Simulation summary

r2SCAN+rVV10 gives the reaction Se-Se + H2S → Se-SH + H-Se of one molecule with one Se-Se bond in amorphous GeSe2 (at one 2.34 Å bond picked for a low transition state, with the attacked Se bonded to 1 Se and 1 Ge, and the leaving Se to 1 Se and 1 Ge at an angle of 102° to the bond, with the molecule beside it, before it reacts) (remark: a learned potential made the glass) a Se···Se separation between the attacked centre and the departing atom of 2.33 Å, a distance between the attacked Se and the S of the molecule of 3.22 Å, a distance d(S–H) between the molecule's S and the H being transferred of 1.34 Å and a r(leaving Se···transferred H) of 4.75 Å.
r2SCAN+rVV10 gives the reaction Se-Se + H2O → Se-OH + H-Se of one molecule with one Se-Se bond in vitreous As2Se3 (at one 2.36 Å bond picked for a low product, with the attacked Se bonded to 1 Se and 1 As, and the leaving Se to 1 Se and 1 As at an angle of 108° to the bond, in the product) (remark: a learned potential made the glass) a Se···Se separation between the attacked centre and the departing atom of 2.87 Å, a distance between the attacked Se and the O of the molecule of 1.88 Å, a distance d(O–H) between the molecule's O and the H being transferred of 5.01 Å and a r(leaving Se···transferred H) of 1.48 Å.